Simulation summary

| compound | case | theory | remark | ¹¹⁵In quadrupolar coupling constant C_Q [MHz] |
|---|---|---|---|---|
| amorphous InGaO_x (In/Ga = 3/1) | In atom (bonded to 6 O at 2.08 to 2.51 Å), defect-free, melt-quenched sample 4 | LAK on r2SCAN geometries | such values missed their lab check, which had only other elements; a learned potential made the glass | -148 |